Formula & Space group & Method & Result \\
\hline
Ti$_{5}$AlSb$_{3}$ & #193 & DFT-r2SCAN & permittivity at 633 nm (ε1) -0.66; permittivity at 633 nm (ε2) 18 \\
La$_{2}$RhIrB$_{2}$N$_{2}$ & #115 & DFT-r2SCAN & nearest neighbours (B–N) 1.48 Å; nearest neighbours (Ir–B) 2.22 Å; nearest neighbours (Rh–B) 2.22 Å; nearest neighbours (La–N) 2.50 Å \\
La$_{2}$MgCo$_{9}$ & #160 & DFT-r2SCAN & resistivity times mean free path along worst axis 25.5 ×10⁻¹⁶ Ω m²; spin polarisation of current 44 % \\
stillwellite-type LaGeBO$_{5}$ & #144 & DFT-r2SCAN & electron density of states mass 0.65 m_e; effective density of conduction states at 300 K 1.3e+19 per cm³; distance to the next conduction band 0.28 eV; hole mass 2.7 m_e; hole density of states mass 10 m_e; effective density of valence states at 300 K 8.5e+20 per cm³ \\
NaMoF$_{6}$ & #12 & r2SCAN+U & mean electron effective mass 18.00 m_e \\
Sr$_{5}$Ga$_{9}$ & #166 & DFT-r2SCAN & width of hyperbolic range 0.00 eV; mean interband ε2 from 800 to 2500 nm 39 \\
La$_{2}$BC$_{2}$ & #12 & DFT-r2SCAN & states at the Fermi level per eV per atom of its element (La 5d) 0.44; states at the Fermi level per eV per atom of its element (La 4f) 0.075; states at the Fermi level per eV per atom of its element (B 2p) 0.11; states at the Fermi level per eV per atom of its element (C 2p) 0.090 \\
Mo2Ni3Ir4 & C2/m & DFT-r2SCAN & mean Bader charge (Mo) 1.09 e; mean Bader charge (Ni) 0.05 e; mean Bader charge (Ir) -0.58 e \\
K$_{2}$ScHBr$_{6}$ & #2 & r2SCAN+rVV10 & nearest neighbours (H–Br) 1.71 Å; nearest neighbours (Sc–Br) 2.59 Å; nearest neighbours (K–Br) 3.23 Å \\
CsScInTe$_{3}$ & #11 & r2SCAN+rVV10 & field gradient Vzz (Cs) 5.77 ×10²¹ V/m²; field gradient's asymmetry (Cs) 0.76; quadrupole coupling size (Cs) 0.478 MHz; highest NQR line (Cs) 0.096 MHz; field gradient Vzz (Sc) -1.11 ×10²¹ V/m²; field gradient's asymmetry (Sc) 0.32 \\
SrMgPtZn$_{2}$ & #44 & DFT-r2SCAN & quadrupole coupling size (Mg) 4.46 MHz; highest NQR line (Mg) 1.19 MHz \\
CuNiMnSe4 & Imma & DFT-r2SCAN & magnetisation 0.35 T; spin polarisation at Fermi level 84 % \\
PbReO4F & C2/m & r2SCAN+SOC & valence spin splitting 0.00 meV; valence spin splitting coefficient α 0.00 eV Å; conduction spin splitting 0.00 meV; conduction spin splitting coefficient α 0.00 eV Å \\
Li$_{3}$VCl$_{6}$ & #5 & r2SCAN+U & mean Bader charge (Li) 0.91 e; mean Bader charge (V) 1.79 e; mean Bader charge (Cl) -0.76 e \\
RhPTe & #61 & DFT-r2SCAN & volume 19.0 Å³/atom \\
MgTi$_{5}$Ga$_{3}$ & #193 & DFT-r2SCAN & electrons per atom (filled shells, Ti 3d) 3.0; band centre from the Fermi level (filled shells, Ti 3d) -1.31 eV; electrons per atom (filled shells, Ga 4s) 1.2; band centre from the Fermi level (filled shells, Ga 4s) -6.81 eV; electrons per atom (filled shells, Ga 4p) 2.8; band centre from the Fermi level (filled shells, Ga 4p) -2.47 eV \\
V$_{2}$RuIr$_{5}$ & #55 & DFT-r2SCAN & interband ε2 (0.5 eV) 67; interband ε2 (0.75 eV) 48; interband ε2 (1 eV) 73; interband ε2 (1.25 eV) 70; interband ε2 (1.5 eV) 64; interband ε2 (2 eV) 43 \\
Gd$_{2}$FeSbO$_{7}$ & #74 & r2SCAN+U & sizes of spin moments (with spin-orbit coupling, Gd) 6.81 μB; sizes of spin moments (with spin-orbit coupling, Fe) 4.02 μB \\
TmPt$_{2}$Si$_{2}$ & #139 & DFT-r2SCAN & interband ε2 (3 eV) 11; interband ε2 (5 eV) 7.7 \\
C$_{2}$H$_{3}$KN$_{4}$O$_{4}$ & #14 & r2SCAN+rVV10 & field gradient Vzz (K) 1.37 ×10²¹ V/m²; field gradient's asymmetry (K) 0.64; quadrupole coupling size (K) 2.00 MHz; highest NQR line (K) 1.07 MHz \\
Au$_{4}$In$_{3}$Sn & #25 & DFT-r2SCAN & formation energy -0.23 eV/atom \\
C14H11Cl2N & P21 & r2SCAN+rVV10 & mean electron effective mass 4.40 m_e \\
ZnNi4O5 & Immm & r2SCAN+U & electron mass (along a) 0.30 m_e; electron mass (along c) 0.31 m_e; electron mass (along b) 0.31 m_e \\
Cu9Au2Ge & P4/mmm & DFT-r2SCAN & plasma frequency 7.52 eV; rms Fermi velocity 9.53 ×10⁵ m/s; resistivity times mean free path 8.62 ×10⁻¹⁶ Ω m²; lowest plasma frequency 7.42 eV; highest plasma frequency 7.57 eV; resistivity times mean free path along best axis 8.33 ×10⁻¹⁶ Ω m² \\